1. Na2MoO4 (Fd-3m), Nb substituting for Mo, 1 in 4: DFT-r2SCAN unit cell dimension a 9.099 angstrom, mean distance between the dopant and its 4 nearest neighbours 1.854 angstrom, volumetric strain based on volume per atom 1.067 %
2. Au (Fm-3m), (001) surface, 22.4 Å film: DFT-PBEsol DOS near E$_{F}$ (about ±0.2 eV) 0.272 states/eV per atom
3. Mg2ZnSi2 (P2/c), (001) surface, 6.7 Å film: DFT-PBEsol WF 3.8 eV
4. Ta5Nb (P2/m), (100) surface, 8.5 Å film: DFT-PBE (remark: doubtful: it includes the strain energy of another functional's geometry) E$_{surf}$ 2.9 J m⁻²
5. In$_{3}$GaTeSe$_{3}$ (Cm, monoclinic), two-dimensional crystal, 2 layers: optB88-vdW (remark: doubtful) VBM depth below vacuum 5.8 eV
6. SnGeSe2 (Pmc21): rev-vdW-DF2 formation enthalpy -0.4 eV atom⁻¹
7. BaAg2TiS4 (I222), (010) surface, 10.5 Å film: DFT-r2SCAN average nearest-neighbor distance 2.434 angstrom, slab thickness between the outermost nuclei 10.14 angstrom, minimum distance between any two atoms 2.262 angstrom
8. Rh (rhodium metal) (Fm-3m, cubic), point defect N$_{\mathrm{i}}^{0}$, 27-atom cell, from the pure elements: SevenNet-l3i5 (machine-learned potential) formation energy E$_{f}$ 1.7 eV
9. (001) PdTeSe surface (C2/m, monoclinic), 5.8 Å film: DFT (LDA) DOS near E$_{F}$ (about ±0.2 eV) 0.474 states/eV per atom
10. IrNiGe2 (P21/m), (010) surface, 7.2 Å film: DFT-PBEsol E$_{surf}$ 1.8 J m⁻²
11. (11-20) wurtzite Si$_{0.5}$Ge$_{0.5}$ surface, 5.9 Å film, hydrogen-capped: PET-OMAD-S (machine-learned potential) surface formation energy with respect to the bulk and H$_{2}$ molecules 0.226 J m⁻²
12. (0001) hexagonal tungsten disilicide surface, 11.1 Å film: DFT-HSE06 computed E$_{gap}$ 0.0 eV [expt.: WSi2 (hexagonal, P6222): band gap 0.4 eV (film, thermal gap from intrinsic region above 800 K, metastable phase, sheet resistivity vs temperature)]